Calculated properties

BN (F-43m), vacancy of B, net spin 1 μB at charge -2 and 0 μB at charge -3; r²SCAN (remark: such values missed their lab check); spectral width of the emission at T = 0 K (e⁻ capture, initial q = -2): 0.62 eV; PL FWHM (0 K, hole capture, initial charge -3): 0.44 eV
RhAl (rhodium aluminide) (Pm-3m), rhenium replacing rhodium; PBEsol on r2SCAN geometries (remark: not checked against measurements); defect formation energy of dissolved Re, chemical potentials fixed by bulk Re and bulk Rh: 1.81 eV
O vacancy near the SiO2/4H-SiC interface on the polar basal-plane faces, 1.2 Å into the amorphous SiO2 from interface 2, the C face, (000-1), of 4H-SiC against SiO2, total charge 0, reaction: among the atoms of Si-Si + H2, a step that breaks H-H and forms Si-H and Si-H; r2SCAN+rVV10 (remark: one path at one site in one model; a more direct path may be much lower; not checked against measurements); Ea (forward): 0.83 eV; reverse barrier: 2.81 eV
TaSi2 (P6222), N migration by the interstitial mechanism; r²SCAN (remark: not checked against measurements; a lower path may have been missed); Em in the (001) plane (w/o ZPE): 0.96 eV; (001) in-plane migration barrier with zero-point correction: 0.92 eV
CHOH adsorbed on Ir(111) precovered with 7.8 CO per nm², 1.03 nm² cell; rev-vdW-DF2 (remark: the layer rearranges into a higher form than its reference, and a lower one may exist); shortest C–Ir bond length between adsorbate and surface: 1.92 Å; C–H bond length in the adsorbate: 1.10 Å; C–O bond length in the adsorbate: 1.31 Å; O–H bond length in the adsorbate: 0.99 Å
layered hexagonal Al0.75Sc0.25N co-doped with 4.17 cat% Mg and 4.17 cat% Zr, held flat, cell and ions relaxed to zero stress, single Al32Sc12Zr2Mg2N48 SQS cell; HSE06 on r2SCAN+rVV10 geometries (remark: not checked against measurements); energy relative to the wurtzite phase: 80.0 meV per formula unit
gaseous AsH2(OtBu), name: (tert-butoxy)arsine; binary-encounter-Bethe (BEB) theory on G0W0 levels//ωB97X-D3(BJ) (remark: not checked against measurements); total electron-impact ionization cross section Q_ion(70 eV): 18.0 Å²; total electron-impact ionization cross section Q_ion(100 eV): 17.4 Å²; total electron-impact ionization cross section Q_ion(200 eV): 13.7 Å²; total electron-impact ionization cross section Q_ion(500 eV): 7.98 Å²; total electron-impact ionization cross section Q_ion(1000 eV): 4.82 Å²
amorphous Ta2O5, reaction Ta-O + CH3OH → Ta-OCH3 + H-O of one molecule with one Ta-O bond, at one 2.03 Å bond picked as typical, with the attacked Ta bonded to 6 O, and the leaving O to 3 Ta at angles of 130° and 135° to the bond; rev-vdW-DF2 on r2SCAN+rVV10 geometries (remark: the same calculation in r2SCAN+rVV10 missed its lab check on reaction energies; a learned potential made the glass; other bonds change too; the search is unsure in glasses with a metal; the attacked bond doesn't fully break); ΔEr with respect to the isolated gas molecule and the empty glass host (exothermic if < 0): 1.24 eV
dissociation of adsorbed Al(N(CH3)2)2(EtCp) into Al(N(CH3)2)(EtCp) and N(CH3)2, both adsorbed, on Al-terminated NiAl(100); harmonic transition-state theory on r2SCAN+rVV10//rev-vdW-DF2 (remark: the same calculation in rev-vdW-DF2 missed its lab check on barriers; an adsorbate's ring lies on the surface, and has nearly left its metal); log10 of the forward rate coefficient in s⁻¹ at 200 °C: 4.4; log10 of the forward rate coefficient in s⁻¹ at 300 °C: 6.0; log10 of the forward rate coefficient in s⁻¹ at 400 °C: 7.1; log10 kb (s⁻¹ per site, unit coverages) at 300 °C: 3.2
OsAl intermetallic (Pm-3m), platinum diffusion by exchange with a vacancy, Os-site species + V_Os pair, chemical-potential range cut off by elemental precipitation or spontaneous vacancies, stability against other compounds not imposed; RPBE on r2SCAN geometries (remark: the same calculation in r2SCAN missed its lab check; an upper bound; diffusion in real samples may be far faster); activation energy of diffusion with equilibrium vacancies, Os-rich: 3.98 eV; activation energy of diffusion with equilibrium vacancies, Al-rich: 3.26 eV
adsorbate-free In2O3(111) in the bixbyite structure, surface In atom (bonded to 5 O, and to Cl of the adsorbate; 1.0 Å below the adsorbate-free surface's top heavy atom; one of 2 alike) beside reacted TaCl5 (split into Cl4Ta (on In and O) and Cl (on In)), at a coverage of 0.56/nm²; PBEsol ΔSCF on r2SCAN+rVV10 geometries (remark: its lab check passed, but had no case like this; its calibration, in a metal, may not carry over; other products may be lower); In 3d5/2 BE (vs. E_vac of the adsorbate-free surface, one-point calibration to experiment): 449.38 eV
Si–H oxidation in SiH(SiH3)2–H (Si cluster model) by H2O2(aq), single-step oxidation, etchant concentration 1 mol L⁻¹, no added explicit H2O; DLPNO-CCSD(T)/CBS//B3LYP-D4 plus ωB97M-V/SMD solvation (remark: this method missed its lab check); ΔG(separated reactants → reactant complex) at 25 °C: 25.4 kJ mol⁻¹; ΔG‡ relative to separated reactants (Si-O and H-O forming, Si-H and O-O breaking, 25 °C): 178.3 kJ mol⁻¹; ΔG of the product complex vs. separated reactants (25 °C): -403.2 kJ mol⁻¹